Simulation summary

crystal  system  theory  scissile Zr–F bond distance [angstrom]  Zr–F Mayer BO (bond cleaved in the reaction)  scissile H–N bond distance [angstrom]  H–N Mayer BO (bond cleaved in the reaction)  Zr-N internuclear distance for the bond formed in going from reactants to products [angstrom]  Zr-N Mayer bond order (bond formed by the reaction)
ZrF4···(CH3)3CNH2 reactant complex on the gas-phase protonolysis pathway to Zr((CH3)3CNH)F3 + HF  2S+1 = 1  ωB97X-D3(BJ)  1.93  0.86  1.02  0.95  2.44  0.31